First-principles data

| formula | space group | case | functional | remark | result | experimental value |
|---|---|---|---|---|---|---|
| 4H hexagonal perovskite barium rhodate | - | - | r2SCAN | - | minimum unscreened ħω_p over polarizations 1.12 eV; lowest plasmon energy 22.42 eV; hyperbolic spectral bandwidth Δ(ħω) 0.00 eV | - |
| RhIrB | Fdd2 | - | r2SCAN | - | EFG V_zz (Ir) 11.5 ×10²¹ V/m²; iridium electric field gradient (EFG) asymmetry parameter 0.62; unsigned quadrupole coupling constant (QCC) of Ir 227 MHz; highest nuclear quadrupole resonance frequency of iridium 121 MHz | - |
| MnFeRu2 | P4/mmm | - | r²SCAN + spin-orbit coupling | - | magnetic anisotropy energy density 0.94 MJ/m³; MCA energy 0.16 meV per magnetic atom | - |
| Au(111) on TiO2(110) (rutile structure) | - | - | r²SCAN+rVV10 | this method failed a lab check: a work of adhesion's change between two substrates | W_sep 0.53 J m⁻²; min(W_sep, 2γ_metal) 0.53 J m⁻²; contact angle (CA) 125 ° | Au on TiO2: work of adhesion = 0.71 J/m² ((110) face, solid metal particles, ultrahigh vacuum, HRSEM particle shape) |
| CaIrIn2Ga2 | Pmma | - | r2SCAN | - | unsigned quadrupole coupling constant (QCC) of Ir 60.7 MHz; highest nuclear quadrupole resonance frequency of iridium 30.5 MHz | - |
| K3V3O8 | P-3m1 | - | r²SCAN + spin-orbit coupling | - | magnetic anisotropy energy density -0.089 MJ/m³; MCA energy -0.11 meV per magnetic atom | - |
| GaAlTe2 | P-6m2 | - | HSE06 + spin-orbit coupling | - | intrinsic S at 900 K 26 μV/K | - |
| Y2Pt6ZnB | R-3m | - | r2SCAN | - | EFG V_zz (Pt) -26.6 ×10²¹ V/m²; platinum electric field gradient (EFG) asymmetry parameter 0.04 | - |
| Rb8I3Br4 | C2/m | - | r²SCAN+rVV10 | - | formation enthalpy -1.71 eV/atom | - |
| Fr2AuCl5 | I4mm | - | r²SCAN+rVV10 | - | EFG V_zz (Au) -10.3 ×10²¹ V/m²; gold electric field gradient (EFG) asymmetry parameter 0.00; unsigned quadrupole coupling constant (QCC) of Au 136 MHz; highest nuclear quadrupole resonance frequency of gold 68.1 MHz | - |
| layered hexagonal MgMoN2 | - | Re replacing Mo, defect formation energy minimized over growth conditions | r²SCAN with HSE06 band edges | - | formation energy (E_F = E_g/2) 0.55 eV | - |
| Sr2LaPtO6 | Fm-3m | - | r2SCAN | - | Curie temperature 128 K; T_ord (mean field) 198 K; Weiss constant θ 198 K; magnon bandwidth 153 meV; stiffness constant D in the magnon dispersion E = Dq² 229 meV Å²; A_ex 0.59 pJ/m | - |
| Li2NbO3 | P-1 | - | r2SCAN | - | B_0 129 GPa | - |
| Mg5Pd2Au | Pbam | 197Au Mössbauer spectrum | r2SCAN | - | Au Mössbauer ΔE_Q -0.23 mm/s; EFG V_zz (Au) -2.17 ×10²¹ V/m²; gold electric field gradient (EFG) asymmetry parameter 0.32 | - |
| KPbMnCl6 | C2/c | - | r²SCAN + spin-orbit coupling | - | orbital magnetic moment of manganese with spins along [1 0 −0.43] -0.007 μ_B; orbital magnetic moment of manganese with spins along [1 0 0.78] 0.004 μ_B | - |
| PdTa4S8 | P63/mmc | - | r2SCAN | - | elastic constant C44 23.5 GPa | - |